Calculated properties

[r2SCAN meta-GGA] wurtzite GeSi(11-20), slab thickness 7.9 Å, H-passivated: γ (relative to bulk and molecular H₂) = 0.242 J/m^2